DFT results

B migration toward the interior of Ti5Si3 at its Si/Ti-terminated (0001) facet, 2.1 B nm⁻², initial state: lowest-energy site ≤ 2.15 Å deep, final state: lowest-energy site 2.15–4.3 Å deep | BEEF-vdW on rescaled rev-vdW-DF2 geometries (remark: not checked against measurements) | Ea (overall, without ZPE) 3.43 eV